First-principles data

| crystal | system | theory | remark | net unpaired spin inside the atomic Voronoi polyhedron [electrons] |
|---|---|---|---|---|
| elemental silicon-I | H_i-V_Si pair, charge -1, spin 1, about C3v symmetry, nucleus: Si with 4 Si at 2.36 to 2.37 Å, 2.37 Å from the atom with the most spin, mean of 6 alike | PBEsol on HSE06 geometries | the ground state is unsure | 0.047 |